- Si in place of Hf at the head-to-tail 90° domain wall on (011) in polar orthorhombic (Pca21) HfO2, a twin that exchanges b and c, by the operation (a,c,b), charge 0, defect at (0.5, 0.5, 0) of the non-polar parent's cell, one defect per 74 Å² of wall, wall moving with oxygen staying in its cation tetrahedron: LDA on r2SCAN+rVV10 geometries (remark: not checked against measurements) barrier to domain-wall motion in the defect-free reference, same wall area 0.088 eV
- polar orthorhombic Pca2₁ Hf0.5Zr0.5O2 with an O vacancy at the 180° domain wall on (010), Pbca-like wall with tetragonal mode reversed and polar layers in registry, layered cation order along c, q = +1, defect at (0.25, 0.25, 0.25) in the nonpolar parent cell, 4-fold coordinated O site, one defect per 53 Å² of wall, wall motion with O passing through the cation plane: r2SCAN+rVV10 (remark: not checked against measurements) barrier to domain-wall motion in the defect-free reference, same wall area 0.743 eV
- Al_Hf + V_O complex at the (010)-plane 180° domain wall in Pca2₁ orthorhombic Hf0.5Zr0.5O2, Pbca-like wall with tetragonal mode reversed and polar layers in registry, layered cation order along c, q = +1, defect pair at (0, 0, 0) and (0.25, -0.25, -0.25) in the nonpolar parent cell, 3-fold coordinated O site, one pair per 53 Å² of wall, wall motion with O passing through the cation plane: PBEsol on r2SCAN+rVV10 geometries (remark: not checked against measurements) barrier to domain-wall motion in the defect-free reference, same wall area 0.729 eV
- La in place of Hf paired with a vacancy of O at the 180° domain wall on (100) in polar orthorhombic (Pca21) Hf0.5Zr0.5O2, with the tetragonal pattern kept and the polar layers in register, cations ordered in planes that alternate along c, charge +1, defect at (0, 0, 0) and (0.25, -0.25, -0.25) of the non-polar parent's cell, 3-fold O site, one defect per 51 Å² of wall, wall moving with oxygen staying in its cation tetrahedron: r2SCAN+rVV10 (remark: not checked against measurements; depends on the cell's width) barrier to domain-wall motion in the defect-free reference, same wall area 0.281 eV
- a vacancy of N at the 180° domain wall on (21-30) in wurtzite AlN, an IDB* with a kink every 2½ cells, whose step moves those kinks, charge +3, one defect per 123 Å² of wall: r2SCAN on r2SCAN+rVV10 geometries (remark: not checked against measurements) barrier to domain-wall motion in the defect-free reference, same wall area 1.519 eV
- polar orthorhombic Pca2₁ HfO2 with an O vacancy at the 180° domain wall on (100), with the tetragonal pattern reversed and the polar layers in register, charge +2, defect at (0.25, 0.75, 0.25) of the non-polar parent's cell, 3-fold O site, one defect per 51 Å² of wall, wall moving with oxygen crossing the cation plane: PBEsol on r2SCAN+rVV10 geometries (remark: not checked against measurements) barrier to domain-wall motion in the defect-free reference, same wall area 0.103 eV
- Ta in place of Hf at the 180° domain wall on (100) in polar orthorhombic (Pca21) HfO2, with the tetragonal pattern kept and the polar layers in register, charge +1, defect at (0, 0, 0) of the non-polar parent's cell, one defect per 51 Å² of wall, wall moving with oxygen staying in its cation tetrahedron: PBEsol on r2SCAN+rVV10 geometries (remark: not checked against measurements; depends on the cell's width) barrier to domain-wall motion in the defect-free reference, same wall area 0.321 eV
- Y impurity replacing Hf at the 180° DW on (010) in the polar o-phase (Pca2_1) of Hf0.5Zr0.5O2, Pbca-like wall with tetragonal mode reversed and polar layers in registry, layered cation order along c, q = -1, defect at (0, 0, 0) in the nonpolar parent cell, one defect per 53 Å² of wall, wall motion with O passing through the cation plane: r2SCAN+rVV10 (remark: not checked against measurements) barrier to domain-wall motion in the defect-free reference, same wall area 0.743 eV
- Al_Hf + V_O complex at the (010)-plane 180° domain wall in Pca2₁ orthorhombic HfO2, Pbca-type DW (tetragonal-mode reversal, no polar-layer shift), charge state +1, complex at (0, 0, 0) and (0.25, -0.25, 0.25) of the nonpolar parent, 3-coordinate O site, 53 Å² of DW per complex, DW migration with O crossing the cation plane: LDA on r2SCAN+rVV10 geometries (remark: not checked against measurements) barrier to domain-wall motion in the defect-free reference, same wall area 0.840 eV
- Y-on-Hf substitutional defect at a head-to-tail 90° domain wall parallel to (011) in polar o-phase (Pca21) HfO2, b↔c twin, twin operation (a,c,b), charge state -1, defect at (0.5, 0.5, 0) in the nonpolar parent cell, wall area 74 Å² per defect, O atoms remain in their cation tetrahedra during wall motion: PBEsol on r2SCAN+rVV10 geometries (remark: not checked against measurements) barrier to domain-wall motion in the defect-free reference, same wall area 0.079 eV
- La impurity replacing Hf at the 180° DW on (010) in the polar o-phase (Pca2_1) of HfO2, with the tetragonal pattern reversed and the polar layers in register, which is locally Pbca, charge -1, defect at (0, 0, 0) of the non-polar parent's cell, one defect per 53 Å² of wall, wall moving with oxygen staying in its cation tetrahedron: r2SCAN on r2SCAN+rVV10 geometries (remark: not checked against measurements) barrier to domain-wall motion in the defect-free reference, same wall area 2.063 eV
- Gd_Hf + V_O complex at the (010)-plane 180° domain wall in Pca2₁ orthorhombic HfO2, no sign change of the tetragonal X2⁻ mode, polar layers in register, net charge +1, defect at fractional positions (0, 0, 0) and (0.25, -0.25, 0.25) of the nonpolar parent, O site with CN = 3, wall area 53 Å² per defect, wall migration by the shift-inside path (O stays in its cation tetrahedron): r2SCAN+rVV10 (remark: not checked against measurements) barrier to domain-wall motion in the defect-free reference, same wall area 0.264 eV
- H⁺ bound to O at the 180° (100) domain wall in orthorhombic Pca2_1 ZrO2, with the tetragonal pattern reversed and the polar layers in register, charge +1, defect at (0.25, 0.25, 0.25) of the non-polar parent's cell, 4-fold O site, one defect per 51 Å² of wall, wall moving with oxygen crossing the cation plane: LDA on r2SCAN+rVV10 geometries (remark: not checked against measurements) barrier to domain-wall motion in the defect-free reference, same wall area 0.103 eV
- C in place of N at the 180° domain wall on (21-30) in wurtzite AlN, an IDB* with a kink every 2½ cells, whose step moves those kinks, at +4% biaxial strain across the polar axis, charge -1, one defect per 83 Å² of wall: PBEsol on r2SCAN+rVV10 geometries (remark: not checked against measurements) barrier to domain-wall motion in the defect-free reference, same wall area 0.581 eV
- Y_Zr + V_O complex at the (010)-plane 180° domain wall in Pca2₁ orthorhombic ZrO2, Pbca-type DW (tetragonal-mode reversal, no polar-layer shift), charge state +1, complex at (0, 0, 0) and (-0.25, -0.25, -0.25) of the nonpolar parent, 3-coordinate O site, 54 Å² of DW per complex, DW migration with O crossing the cation plane: LDA on r2SCAN+rVV10 geometries (remark: not checked against measurements) barrier to domain-wall motion in the defect-free reference, same wall area 0.690 eV
- La_Zr + V_O complex at the (010)-plane 180° domain wall in Pca2₁ orthorhombic ZrO2, Pbca-type DW (tetragonal-mode reversal, no polar-layer shift), charge state +1, complex at (0, 0, 0) and (-0.25, -0.25, 0.25) of the nonpolar parent, 3-coordinate O site, 54 Å² of DW per complex, DW migration with O crossing the cation plane: r2SCAN on r2SCAN+rVV10 geometries (remark: not checked against measurements) barrier to domain-wall motion in the defect-free reference, same wall area 0.688 eV